Simulation summary

AlP (F-43m) with C on 1.56% of the P sites (3.8×10²⁰ cm⁻³), periodic array of neutral dopants, at the undoped r2SCAN lattice | r2SCAN (remark: not checked against measurements) | change from spin-orbit coupling in the Fermi level's depth in the band (undoped host with as many holes in rigid bands) 0.019 eV
InP (F-43m) with Hg on 3.12% of the In sites (6.1×10²⁰ cm⁻³), periodic array of neutral dopants, at the undoped r2SCAN+rVV10 lattice | r2SCAN (remark: not checked against measurements) | change from spin-orbit coupling in the Fermi level's depth in the band (undoped host with as many holes in rigid bands) 0.028 eV
MgZnO2:In (space group Pmc2₁) with In substituting 6.25% of Zn, [In_Zn] = 1.3×10²¹ cm⁻³, ordered alloy, periodic array of neutral dopants, at the undoped r2SCAN lattice | r2SCAN (remark: not checked against measurements) | change from spin-orbit coupling in the Fermi level's depth in the band (undoped host with as many electrons in rigid bands) 0.000 eV
α-Ga2O3 (R-3c) with Cl on 4.17% of the O sites (2.6×10²¹ cm⁻³), periodic array of neutral dopants, at the undoped r2SCAN lattice | r2SCAN (remark: not checked against measurements) | change from spin-orbit coupling in the Fermi level's depth in the band (undoped host with as many electrons in rigid bands) 0.000 eV
F-doped cubic SrTiO3 (Pm-3m) with 4.17% of the O sites substituted (2.1×10²¹ cm⁻³), periodic array of neutral dopants, at the undoped r2SCAN lattice | r2SCAN (remark: not checked against measurements; forms that distort the whole host were lower) | change from spin-orbit coupling in the Fermi level's depth in the band (undoped host with as many electrons in rigid bands) 0.010 eV